First-principles data

Formula; System; Theory; Remark; Result
Si0.5Ge0.5(100)-(2×1), with one Cl on each dimer atom; reaction SiH3Me → SiH2Me* + H* (SiH3Me = methylsilane), 1.22 nm² cell; ωB97M-V//r2SCAN+rVV10; "r2SCAN+rVV10 missed its lab check on barriers; one random arrangement of the alloy"; "barrier height measured from the adsorbed state 1.97 eV; ETS relative to the separated reactants 1.75 eV"
underdense amorphous InGaZnO4 of density 4.75 g/cm³; "O atom (neighbours Ga at 1.92 Å (which has 3 O), Zn at 2.09 Å (4 O), In at 2.22 Å (4 O), In at 2.25 Å (5 O); 2.49 Å from the defect) at an O vacancy holding one H (charge +1; as H on metal; the missing O was bonded to 2 In and 1 Ga; nearest metals Ga at 1.7 Å, In at 2.0 Å, In at 2.4 Å, Ga at 3.3 Å and Zn at 3.8 Å)"; DFT-r2SCAN; "not checked against measurements; a learned potential made the glass; without the cell's charged background, about 0.2 eV higher per unit of positive charge; with the core hole its sign may differ"; "initial-state ΔBE(O 1s) vs. the O mean in the defect-free film 0.86 eV; O 1s binding energy shift in the initial-state approximation, relative to the same atom without the defect 0.74 eV"
reaction 2 NH2* → NH3* + NH* on Mo/N-terminated β-Mo2N(001); -; rev-vdW-DF2; the barrier may be too low, as DFT didn't follow the whole path; "TS N···H distance (bond cleavage) 1.39 Å; dTS(N-H), forming bond 1.22 Å; magnitude of the imaginary frequency at the transition state in the rigid-slab approximation 962 cm^-1; net Bader charge of the adsorbate at the transition state -0.87 e; zero-point vibrational energy correction to the forward reaction barrier -0.14 eV"
gas-phase ligand exchange ZnCl2 + SiH3N(CH3)2 → Zn(N(CH3)2)Cl + SiH3Cl; -; PBE0-D3(BJ)//ωB97X-D3(BJ); not checked against measurements; ΔH_rxn at 298 K 72.2 kJ mol⁻¹
decomposition of chemisorbed or physisorbed CH2CCHCC to surface-bound CHCCHCC and H on Al/Rh-terminated RhAl(110); -; r2SCAN+rVV10//rev-vdW-DF2; not checked against measurements; energy change of the surface reaction, each species adsorbed on its own -0.23 eV
free-standing (101) slab of monoclinic (P21/c) ZrO2 with 8 cation layers; clean surface; HSE06 on r2SCAN+rVV10 geometries; "not checked against measurements; the k-mesh can miss a band edge"; "average ionization potential of the two surfaces 6.97 eV; Eea averaged over the two sides 1.50 eV; computed VBM–CBM gap (counting any surface states) 5.47 eV"
amorphous-phase In2O3; "In atom (bonded to 6 O; 3.93 Å from the defect) at an O vacancy holding two H (charge 0; as two H on metals; the missing O was bonded to 4 In; nearest metals In at 2.0 Å, In at 2.1 Å, In at 2.9 Å, In at 3.2 Å and In at 3.6 Å)"; DFT-r2SCAN; "not checked against measurements; a learned potential made the glass; the structure isn't a minimum in HSE06; with the core hole its sign may differ"; "initial-state ΔBE(In 1s) vs. the In mean in the defect-free film -0.01 eV; In 1s binding energy shift in the initial-state approximation, relative to the same atom without the defect -0.04 eV"
the gas-phase reaction ReCp(CO)2(CNMe) → ReCp(CO)2 + CNMe; CNMe: methyl isocyanide; PBE0-D3(BJ); -; "d_reactant(Re-C), leaving ligand 1.951 Å; total Mayer-Wiberg bond order to the leaving ligand 0.98; inverse compliance constant of the breaking bond 333 N/m; Q_Bader(L), L = leaving ligand, reactant geometry -0.14 e; unrelaxed electronic dissociation energy 325 kJ mol⁻¹"
amorphous 1:1:2 indium-gallium-zinc oxide; "O atom (neighbours Ga at 1.91 Å (which has 4 O), Zn at 2.01 Å (4 O), Zn at 2.06 Å (3 O), In at 2.19 Å (4 O); 2.62 Å from the defect) at an O vacancy holding one H (charge +1; as H on metal; the missing O was bonded to 2 In and 2 Zn; nearest metals Zn at 1.8 Å, In at 2.1 Å, In at 2.3 Å, Zn at 2.5 Å and In at 3.1 Å)"; HSE06 on r2SCAN geometries; "such values missed their lab check; a learned potential made the glass"; "NQCC C_Q for ¹⁷O -3.54 MHz; quadrupole asymmetry parameter η 0.09"
interstitial O in amorphous In-Ga-Zn oxide (In:Ga:Zn = 3:1:1); at a site where it rests at charge 0 as a peroxide ion, with O bonded to Ga at 1.95 Å, Zn at 2.14 Å, In at 2.30 Å, and O bonded to Zn at 2.09 Å, In at 2.26 Å, In at 2.43 Å, Fermi level at the conduction band minimum, against ½O2; HSE06 (relaxed in HSE06); "a learned potential made the glass; not checked against measurements, and a related check on crystals missed; one site in one model"; charged-state formation energy (q = 0) 1.00 eV
the reaction Pt(CH2CHCH2)2* + H* → Pt(CH2CHCH2)* + CH3CHCH2* on Si-terminated PtSi(011) (axes b < a < c); -; rev-vdW-DF2; "this method missed its lab check; the saddle is only one stage's, and another may be higher; DFT didn't follow the whole path"; reaction barrier referenced to the separately adsorbed reactants 1.88 eV
reaction Ti(HN(CH3)2)(NH2)(Cp)* → Ti(NH2)(Cp)* + HN(CH3)2* on N/Ti-terminated TiN(100); -; optB88-vdW//rev-vdW-DF2; this method puts whole depositions too far uphill; energy change of the surface reaction, each species adsorbed on its own -0.41 eV